Simulation summary

Compound	Space group	Theory	Average ion-clamped dielectric constant
tetragonal HgSnTe4Tl2	I-42m, no. 121	r²SCAN+rVV10 and r²SCAN	13.63